Computed values

formula & space group & theory & atomic volume [Å³ per atom] \\
\hline
Sr2ZrGeO6 & Fm-3m & DFT (PBEsol) & 12.4 \\